{"formula": "B1 Ir3 Ru1", "sg": "R3m", "xc": "r²SCAN", "majority-minus-minority spin polarisation of the current [%]": 0.0, "smallest principal value of the plasma frequency tensor [eV]": 3.80, "plasma frequency maximized over polarization directions [eV]": 7.46, "resistivity–MFP product [10⁻¹⁶ Ω m²]": 6.7, "ρ0λ along the optimal transport axis [10⁻¹⁶ Ω m²]": 5.2, "ρλ figure of merit along the least favorable axis [10⁻¹⁶ Ω m²]": 16.4}
{"formula": "Li1 Pd2 Ti1", "sg": "Fm-3m", "xc": "r²SCAN", "E_f [eV per atom]": -0.52}
{"formula": "beta-Mg2P2O7", "sg": "C2/m", "xc": "r²SCAN", "E_f [eV per atom]": -2.77}
{"formula": "ordered Ga0.2Al0.8SbO4", "sg": "Cmmm", "xc": "r²SCAN", "hole effective mass in the heaviest direction [m₀]": 2.63, "VB1–VB2 splitting at the VBM [eV]": 0.32, "closest approach in energy of the next band to the lowest conduction band in the vicinity of the CBM [eV]": 0.58, "closest approach in energy of the top valence band to the next lower band around the VBM [eV]": 0.08, "absolute CBM offset between spin channels [eV]": 0.00, "energy separation between the VBM and the opposite-spin valence band edge [eV]": 0.00}